alpha-quartz SiO<sub>2</sub> (space group P3<sub>2</sub>21), point defect Ir<sub>Si</sub>, charge -3, spin 1, about C1 symmetry, nucleus: O with 2 Si at 1.61 Å, 3.37 Å from the atom with the most spin by DD-PBE0 on HSE06 geometries (remark: the ground state is unsure) => a<sub>iso</sub>(¹⁷O) -4.18 MHz, b(¹⁷O) in A∥ = a + 2b -0.76 MHz, ¹⁷O quadrupolar coupling constant C<sub>Q</sub> -5.85 MHz, net unpaired spin inside the atomic Voronoi polyhedron 0.019 electrons
monoclinic HfO2 (space group P21/c), interstitial Ti, charge +1, spin 1/2, about Ci symmetry, nucleus: O with 1 Ti at 2.05 Å and 3 Hf at 2.08 to 2.19 Å, 2.05 Å from the atom with the most spin, mean of 2 alike by DD-PBE0 on HSE06 geometries => a<sub>iso</sub>(¹⁷O) 1.38 MHz, b(¹⁷O) in A∥ = a + 2b -1.91 MHz, ¹⁷O quadrupolar coupling constant C<sub>Q</sub> 0.60 MHz, net unpaired spin inside the atomic Voronoi polyhedron 0.019 electrons
baddeleyite (ZrO<sub>2</sub>), point defect Ti<sub>Zr</sub>, charge -2, spin 1, about C1 symmetry, nucleus: O with 3 Zr at 2.11 to 2.20 Å and 1 Ti at 2.26 Å, 2.26 Å from the atom with the most spin by DD-PBE0 on HSE06 geometries => a<sub>iso</sub>(¹⁷O) 1.90 MHz, b(¹⁷O) in A∥ = a + 2b -0.92 MHz, ¹⁷O quadrupolar coupling constant C<sub>Q</sub> -0.60 MHz, net unpaired spin inside the atomic Voronoi polyhedron 0.037 electrons
alpha-Al2O3 (space group R-3c), interstitial W, charge +1, spin 1/2, about Ci symmetry, nucleus: O with 4 Al at 1.87 to 2.20 Å and 1 W at 2.13 Å, 2.13 Å from the atom with the most spin, mean of 2 alike by PBEsol on HSE06 geometries => a<sub>iso</sub>(¹⁷O) 2.20 MHz, b(¹⁷O) in A∥ = a + 2b -4.35 MHz, ¹⁷O quadrupolar coupling constant C<sub>Q</sub> 1.85 MHz, net unpaired spin inside the atomic Voronoi polyhedron 0.043 electrons
InGaZnO<sub>4</sub> (space group P2/m), (H<sub>i</sub> + V<sub>Ga</sub>) complex, Ga and Zn ordered in rows, charge -1, spin 1/2, about C1 symmetry, nucleus: O with 2 Ga at 1.89 to 2.18 Å and 2 Zn at 1.98 to 1.99 Å, 2.55 Å from the atom with the most spin by HSE06 (remark: this charge is never the stable one) => a<sub>iso</sub>(¹⁷O) -24.0 MHz, b(¹⁷O) in A∥ = a + 2b -15.6 MHz, net unpaired spin inside the atomic Voronoi polyhedron 0.088 electrons, site-projected net spin of s character (PAW sphere) 0.004 electrons, spin-up minus spin-down p occupation in the atom's PAW sphere 0.080 electrons